formula & case & functional & remark & result \\
\hline
surface reaction SiH$_{2}$I$_{2}$* → SiH$_{2}$I* + I* on nickel-terminated δ-Ni$_{2}$Si(100) (axes b < a < c) precovered with 5.7 chlorine atoms/nm² & 1.05 nm² cell & harmonic transition-state theory on rev-vdW-DF2 & this method missed its lab check on clean surfaces' barriers & 300 °C reverse rate constant per site at unit coverages, log10(k/s⁻¹) -0.8; common logarithm of the reaction probability per surface collision from the gas phase at 300 °C, layer blocking not included 0.0 \\
Mo migration in bulk Ru & - & PBEsol & the same calculation in r2SCAN missed its lab check & migration energy of the Mo–vacancy pair on Ru sites 2.52 eV \\
TiN(111), with a full layer of O in the places of the next N, and H on one O in three & reaction O-H* + AlMe3 → O-AlMe2* + CH4 (first ligand exchange), 0.93 nm² cell & RPBE//r2SCAN+rVV10 & not checked against measurements & adsorption energy before reaction (negative if bound) -0.37 eV; net reaction energy including product desorption, from separated reactants to separated products -1.30 eV; reaction energy at the most stable site found, from separated reactants to separated products -1.62 eV; reaction energy ΔE, separated reactants → adsorbed products (before desorption) -1.08 eV; E$_{des}$ of the gaseous product -0.22 eV \\
SiMe3(NMe2) adsorbed on Ge(111), with one Cl on each top Ge atom & coverage 0.80 per nm², intact & r2SCAN+rVV10 & - & surface deformation energy 0.01 eV; ΔE$_{def}$ of the adsorbate 0.01 eV; E$_{int}$ between the deformed adsorbate and surface -0.52 eV; dispersion component of the adsorption energy from the nonlocal correlation functional -0.32 eV \\
F on N's site with added H near the interface of Al2O3 on GaN(0001) & 0.4 Å into the GaN from interface 1, the Ga face, (0001), of GaN against Al2O3 & TASK & one site in one model; the same calculation in HSE06 missed its lab check & (+3/+1) charge transition level above the VBM of GaN 1.21 eV \\
ferroelectric orthorhombic (Pca2_1) Hf$_{0.5}$Zr$_{0.5}$O$_{2}$(111) sandwiched between short-circuited Pt(111) electrodes & 6 cation planes thick, ordered alloy, fcc Pt strained to fit the film, abrupt single-domain model, polarization counted from cubic fluorite, with 1/2 O added for each outermost cation at its top interface, polarized toward the top interface & r2SCAN+rVV10 & not checked against measurements; an electrode reconstructed; the film became distorted at an interface & polarization along the film normal for the mid-film structure at zero electric field, with respect to cubic fluorite 45.0 μC/cm2; dielectric displacement at the film centre 48.0 μC/cm2; out-of-plane strain at the film centre with respect to bulk constrained to the same in-plane lattice -0.5 % \\
F penetration into TiSi(210) (Si/Ti termination) & axes b < c < a, the most weakly bound atom of an adsorbed layer of 5.1 F atoms/nm² (5 per cell), with the others left on the surface, from its most stable site on the surface to that up to 2.15 Å deep & BEEF-vdW + harmonic transition-state theory on rescaled rev-vdW-DF2 geometries and vibrations & not checked against measurements & log10 of the rate coefficient in 1/s at 200 °C -11.4; log10 of the rate coefficient in 1/s at 300 °C -7.3; log10 of the rate coefficient in 1/s at 400 °C -4.4 \\
amorphous ternary oxide containing gallium and zinc in a mole ratio of 5 to 1 & O atom (of a hydroxyl; neighbours Ga at 1.96 Å (which has 5 O), Ga at 1.97 Å (5 O); H at 1.005 Å; 1.01 Å from the defect) at interstitial H (charge +1; as a hydroxyl; nearest metals Ga at 2.3 Å, Ga at 2.4 Å, Ga at 2.5 Å, Ga at 2.6 Å and Ga at 3.4 Å) & LAK on r2SCAN geometries & such values missed their lab check; a learned potential made the glass; includes a lasting rearrangement of the glass & ¹⁷O quadrupolar coupling constant C_Q 7.20 MHz; asymmetry parameter η of the electric field gradient tensor 0.22 \\
aqueous Si-Ge scission with F⁻ as the etching species (Si(GeH$_{3}$)(OH)$_{2}$-GeH$_{3}$ cluster for SiGe) & 6 further explicit waters, etchant at 1 mol/L, associative path & ωB97M-V/SMD//B3LYP-D4 & this method missed its lab check; the change with temperature is unreliable; ωB97M-V's barriers for Ge and SiGe are far above those from measured etch rates & Gibbs free energy of activation ΔG‡ at 80 °C for the greatest climb from the reactants or any previously reached minimum 40.1 kJ/mol; base-10 logarithm of the per-bond Eyring rate in s⁻¹ at 80 °C and an etchant concentration of 1 mol L⁻¹ 6.9 \\
amorphous ternary oxide containing gallium and zinc in a mole ratio of 1 to 1 & O atom (neighbours Ga at 1.84 Å (which has 4 O), Ga at 1.85 Å (4 O), Zn at 1.93 Å (4 O); 3.76 Å from the defect) at an O vacancy (charge +2; the missing O was bonded to 2 Ga and 1 Zn; nearest metals Ga at 1.9 Å, Zn at 2.0 Å, Ga at 2.7 Å, Ga at 3.3 Å and Zn at 3.4 Å) & r2SCAN ΔSCF & not checked against measurements; a learned potential made the glass; without the cell's charged background, about 0.2 eV higher per unit of positive charge & oxygen 1s core-level binding energy minus its mean value in the film without defects 0.22 eV \\
the gas-phase ligand exchange HfHF3 + AlH3 → HfH2F2 + AlH2F & - & ωB97M-V//ωB97X-D3(BJ) & not checked against measurements & molar reaction enthalpy Δ$_{r}$H at T = 298 K 41.1 kJ/mol; reaction free energy ΔG at 100 °C and 1 bar 35.6 kJ/mol; reaction free energy ΔG at 200 °C and 1 bar 34.1 kJ/mol; reaction free energy ΔG at 300 °C and 1 bar 32.6 kJ/mol; reaction free energy ΔG at 400 °C and 1 bar 31.1 kJ/mol \\
β-Si$_{3}$N$_{4}$(0001) with surface densities of 6.0 nm⁻² for NH$_{2}$ and 6.0 nm⁻² for NH & band of the antisymmetric Si-N stretch of NH bonded to two Si (one mode per cell) at the reacting site after the step N-H* + SiCl4 → N-SiCl3* + HCl, 1.5 nm² cell & rev-vdW-DF2 & the product may have lower forms & avg. bond length (stretching bonds) 1.693 Å \\
Si0.5Ge0.5(100), with OH on each dimer's Si and H on its Ge, on alternate sides of the row & etch step (*Ge)2(*GeH)Si(OH) + HF(g) + HF(g) → (*Ge)(*GeH)SiF(OH) + *GeH + HF(g) (HF breaking the Si-Ge back bond, with a second HF as the proton's relay), at the Si that starts bonded to O at 1.66, Ge at 2.39, Ge at 2.39 and Ge at 2.46 Å, whose 2.39 Å bond breaks, 1.22 nm² cell & transition-state theory on HSE06-D3(BJ)//r2SCAN+rVV10 & r2SCAN+rVV10 missed its lab check on barriers; one random arrangement of the alloy & log10 k (k in s⁻¹, reaction from the adsorbed state, 25 °C) -12.9; log10 k (k in s⁻¹, reaction from the adsorbed state, 250 °C) -1.9; log10 k (k in s⁻¹, reaction from the adsorbed state, 600 °C) 3.9 \\
m-hafnia & Mg dopant on a Hf site paired with a S dopant on an O site, charge +4, at a 3-fold site of O, C1 symmetry, local vibrational mode: the highest of 2 & r2SCAN & its lab check passed, but had no case like this & harmonic frequency ω 1020 1/cm; harmonic frequency with ³⁴S substituted for the defect's ³²S 1009 1/cm \\
H loss from cyclo[CH$_{2}$CH$_{2}$CH$_{2}$CH$_{2}$CH$_{2}$CH]* to the surface, giving cyclo[CH$_{2}$CH$_{2}$CH$_{2}$CH$_{2}$CHCH]* + H*, on Ir(100) & - & optB88-vdW//rev-vdW-DF2 & the same calculation in rev-vdW-DF2 missed its lab check & E$_{a}$ from the adsorbed reactant 0.42 eV \\
amorphous ternary oxide containing indium and zinc in a mole ratio of 5 to 1 & O atom (bonded to 3 In and 1 Zn; 3.00 Å from the defect) at an O vacancy (charge +2; the missing O was bonded to 1 In and 2 Zn; nearest metals Zn at 2.0 Å, Zn at 2.1 Å, In at 2.3 Å, Zn at 3.2 Å and In at 3.6 Å) & r2SCAN & such values missed their lab check; a learned potential made the glass & ¹⁷O quadrupolar coupling constant C_Q 2.32 MHz; asymmetry parameter η of the electric field gradient tensor 0.76 \\